At the TASK level, Ga_Hf near the a-HfO2/a-InGaZn4O7 interface (d = 2.1 Å from interface 2 into a-HfO2, local coordination 8 × O) (remark: one site in one model; a metastable level in HSE06; the glass itself may hold the carrier; the same calculation in HSE06 missed its lab check) shows an E(0/-1) − EV, with EV of amorphous InGaZn4O7 of 0.67 eV.